Computed values

Formula & Symmetry & Functional & Calculated E_g (direct) [eV] \\
\hline
trigonal Zn3TeSe2 & No. 156 & r2SCAN+rVV10 & 1.04 \\
monoclinic S & No. 15 & HSE06 & 2.82 \\
SrFeSi2O6 & I4/m & r2SCAN+U & 3.64 \\
orthorhombic OsScO4 & No. 18 & HSE06 & 1.77 \\
monoclinic RbCO2N4 & No. 15 & HSE06 & 2.38 \\
monoclinic Ti2HfN4 & No. 15 & r²SCAN & 0.80 \\
Cd3Cr9AsS15 & Pm & HSE06 & 0.72 \\
orthorhombic W2InN5 & No. 55 & r²SCAN & 1.65 \\
rhombohedral MoFe3O6 & No. 148 & r2SCAN+U & 1.05 \\
monoclinic FeCsO2 & No. 14 & r2SCAN+U & 3.15 \\
SrCoSb2S5 & P21/c & r²SCAN & 1.37 \\
hexagonal BiBO3 & No. 182 & r2SCAN+rVV10 & 3.55 \\